r2SCAN+U+rVV10 run on TiNaBr4 in No. 10 finished: site moments (Ti) = 0.89 μB
r2SCAN meta-GGA run on AlRhFeMn in No. 115 finished: site moments (Fe) = 2.35 μB, site moments (Rh) = 0.06 μB
r2SCAN meta-GGA run on TiPaLiS4 in No. 74 finished: site moments (Pa) = 0.53 μB, site moments (Ti) = 1.01 μB
r2SCAN meta-GGA run on Bi2CrTi4 in No. 140 finished: site moments (Ti) = 0.26 μB, site moments (Cr) = -1.10 μB, site moments (Bi) = -0.04 μB
r2SCAN+rVV10 run on Ba2MnUTe5 in Cmc21 finished: site moments (Mn) = 4.27 μB, site moments (U) = 2.29 μB
r2SCAN meta-GGA run on TaCoNi4 in F-43m finished: site moments (Ta) = -0.17 μB, site moments (Co) = 1.78 μB, site moments (Ni) = 0.21 μB
r2SCAN meta-GGA run on TcRb6F12 in No. 2 finished: site moments (Tc) = 1.07 μB
r2SCAN meta-GGA run on Al4PdNi15 in No. 123 finished: site moments (Pd) = 0.25 μB
r2SCAN meta-GGA run on GaIn2Sc9 in No. 123 finished: site moments (In) = -0.07 μB, site moments (Ga) = -0.09 μB
r2SCAN+U run on UPtNi2O8 in No. 65 finished: site moments (Ni) = 1.58 μB, site moments (Pt) = 0.11 μB, site moments (U) = 0.07 μB
r2SCAN meta-GGA run on Ca11Sr in No. 191 finished: site moments (Sr) = -0.16 μB
r2SCAN meta-GGA run on CdMgEuAs2 in No. 156 finished: site moments (Eu) = 6.87 μB
r2SCAN meta-GGA run on ScTi2Co3 in P4/mmm finished: site moments (Sc) = -0.23 μB, site moments (Ti) = -0.38 μB
r2SCAN meta-GGA run on Ni6MnZr in No. 123 finished: site moments (Zr) = -0.09 μB, site moments (Mn) = 3.71 μB
r2SCAN+U+rVV10 run on V2RbBr6 in No. 12 finished: site moments (V) = 2.26 μB
r2SCAN meta-GGA run on Ba2YIrO6 in Fm-3m finished: site moments (Ir) = 0.85 μB, site moments (O) = 0.12 μB